| Crystal | Space group | Case | Theory | Remark | Result |
|---|---|---|---|---|---|
| RhCo2Pt | I-4m2 | (100) surface, 3.7 Å film | r²SCAN+rVV10 | - | surface energy 2.49 J/m2 |
| palladium copper boride Pd5Cu5B2 | F-43m | neutral oxygen interstitial, 24-atom host supercell, chemical potentials taken from the elemental phases | BEEF-vdW | doubtful: it includes the strain energy of another functional's geometry | formation energy 0.64 eV |
| calcium ruthenium platinum silicide CaRuPtSi2 | I-4m2 | germanium dopant on a silicon site, 1/10 substitution | rev-vdW-DF2 | - | density of states within about 0.4 eV of the Fermi level 0.353 states/eV per atom |
| K1 Li2 Sb1 Se4 | I-42m | (100) face, slab thickness = 3.5 Å | PBEsol | - | surface energy 0.27 J/m2 |
| L12 VIr3 | - | (311) face, slab thickness = 6.9 Å | r²SCAN+SOC | - | density of states within about 0.2 eV of the Fermi level 0.974 states/eV per atom |
| Ti4Nb3 intermetallic | I4/mmm | (101) face, slab thickness = 9.7 Å | r²SCAN | - | density of states within about 0.2 eV of the Fermi level 1.485 states/eV per atom |
| Cu8 Ga1 In3 Sc2 Ti2 | I4/mmm | - | PET-OMat-S (machine-learned potential) | - | volume 16.2 Å³/atom |
| NbVO5 | Pnma | Ge substituting for O (site 3 of 4), 1 in 20 | PBEsol+DMFT | - | largest lasting moment of a d shell in the paramagnet 1.901 μB; largest instantaneous moment of a d shell 2.163 μB |
| rubidium zinc iodide RbZnI3 | C2/m | neutral iodine interstitial, calculated in a cell of 30 atoms | r²SCAN | - | largest shift of a host atom 2.165 Å |
| stannite Cu2HgSiTe4 | I-42m | manganese dopant on a silicon site, 1/4 substitution | r²SCAN+rVV10 | doubtful: the moment doesn't fit the electron count, so bands are partly filled on this k-mesh | net spin moment of the cell 3.222 μB; largest spin moment on one atom 4.177 μB |
| Ba3Pd7Ag2 | C2/m | Zn substituting for Ag, 1 in 6 | r²SCAN+SOC | - | density of states within about 0.4 eV of the Fermi level 0.265 states/eV per atom |
| tantalum niobium vanadium carbide TaNb4VC3 | P3m1 | nitrogen dopant on a carbon site (next to 3 Nb and 3 V), 1/12 substitution | r²SCAN+rVV10 | - | density of states within about 0.4 eV of the Fermi level 0.400 states/eV per atom |
| Pt2AuAg8 intermetallic | C2/m | (100) face, slab thickness = 14.0 Å | EAM (force field) | - | surface energy 1.98 J/m2 |
| Ti4Nb2Mo | - | (001) film, about 12 Å thick ({11-20} on the underlying hexagonal axes), with V for the outermost Nb | HSE06 | - | work function 4.05 eV |
| Hf4 S7 Se1 | - | neutral sulfur-site vacancy (site 2 of 7) in a sheet, calculated in a cell of 36 atoms | HSE06 | doubtful | net spin moment of the cell 0.500 μB; largest spin moment on one atom 0.072 μB |
| Al4 N1 P3 | R3m | (11-20) face, slab thickness = 5.5 Å | optB88-vdW | - | theoretical band gap 0.67 eV |
| titanium vanadium nitride TiVN | P4/nmm | (100) face, slab thickness = 7.5 Å | r²SCAN | - | density of states within about 0.2 eV of the Fermi level 0.682 states/eV per atom |
| Fe2Ir | C2/m | (110) surface, 5.3 Å film | LDA | - | work function 4.42 eV |
| K2SnBr4 | C2/m | (100) surface, 6.2 Å film | HSEsol | - | theoretical smallest direct gap 3.717 eV |
| In7GaSe7S | Pm | neutral Se vacancy (site 2 of 7), 32-atom cell, from the pure elements | HSE06+D3(BJ) | doubtful: it includes the strain energy of another functional's geometry | formation energy 2.91 eV |
| InGa2Al3As6 | R3 | P substituting for As (site 2 of 4), 1 in 24 | r²SCAN | - | substitution energy -0.16 eV |
| Ga4 S1 Se1 Te2 | - | neutral gallium-site vacancy (site 7 of 8) in a sheet, 32-atom host supercell, chemical potentials taken from the elemental phases | r²SCAN+D3(BJ) | doubtful: it includes the strain energy of another functional's geometry | formation energy 2.85 eV |
| Ag3AuSn4 intermetallic | Cmce | - | rMS-RPBEl | - | density of states within about 0.4 eV of the Fermi level 0.349 states/eV per atom |
| Cd3 Mg2 S4 Se1 | Imm2 | (100) face, slab thickness = 8.2 Å | PET-OMat-S (machine-learned potential) | - | surface energy 0.40 J/m2 |